Simulation summary

Nb3AsP2 (Cc)
functional: LAK
remark: doubtful: it includes the strain energy of another functional's geometry
E_form: -0.92 eV/atom

PrPtSn (No. 189)
functional: DFT-PBE
volume: 23.3 Å3/atom

TiSnS4 (No. 82)
functional: DFT-r2SCAN
harmonic mean of the directional hole effective masses: 0.952 m_0
shear modulus (VRH average): 10.19 GPa
Hill Young's modulus EH: 25.00 GPa
second-order elastic constant C11: 24.37 GPa
second-order elastic constant C12: 2.83 GPa

GeSi8C (No. 44), +3.38% shear strain between [010] and [100]
functional: PET-OMAD-S (machine-learned potential)
E_strained − E_unstrained: 2.655 meV atom⁻¹
τ: 1.374 GPa

CsCaBr2I (No. 51)
functional: PBEsol+D3(BJ)
volume: 37.2 Å3/atom

Ag5Cl4Br (No. 139)
functional: DFT-PBEsol
lattice constant a: 3.899 Å
c: 27.33 Å
D_calc: 6.082 g/cm^3
average nearest-neighbor distance: 2.696 Å

Ta4VC5 (No. 166), -1% biaxial strain in the (0001) plane
functional: DFT-PBE
lattice strain Δd/d0 of the (0001) planes: 0.753 %

ω-Zr (P6/mmm)
functional: DFT-r2SCAN
D_calc: 6.547 g/cm^3
average nearest-neighbor distance: 2.992 Å
lattice constant a: 5.039 Å
c: 3.156 Å
mean first-shell distance at the Zr site: 3.218 Å
expt.: density 6.59 g/cm³ (ω), a = 5.036, c = 3.109 Å (ω (hexagonal), metastable after pressure release)

Sc2Ge2Te5 (No. 164), -1% uniaxial strain along [1-100]
functional: PBEsol0
calculated band gap: 1.58 eV

Hg2SeTe (No. 156)
functional: DFT-PBEsol
volume: 31.8 Å3/atom

RbRe2O6 (No. 227)
functional: DFT-PBEsol
remark: doubtful
highest spin magnetic moment among all atomic sites: 0.752 μ_B

Zn3S2Se (No. 156), +1.2% biaxial strain in the (0001) plane
functional: DFT-PBEsol
lattice constant a: 3.902 Å
c: 18.75 Å
D_calc: 4.557 g/cm^3
average nearest-neighbor distance: 2.350 Å
d_min(Zn–first shell): 2.318 Å
longest Zn–neighbour distance in the first coordination sphere: 2.443 Å

Mg6ZnO7 (No. 166), +1% biaxial strain in the (11-20) plane
functional: DFT-PBE
volume: 9.8 Å3/atom

AlB2-type molybdenum diboride
functional: AM05
N(E) within ~0.2 eV of EF: 0.478 states/eV per atom
Fermi-surface average of vF: 6.590 10⁵ m/s

MgY2Te4 (No. 187), +2% biaxial strain in the (0001) plane, other dimensions held
functional: MACE-MPA-0 (machine-learned potential)
lowest zone-center optical phonon frequency (negative if imaginary): 36.88 cm-1

Pb3ZrTi2O9 (P4mm), +0.8% uniaxial strain along [001]
functional: DFT-PBE
average lateral strain: -0.164 %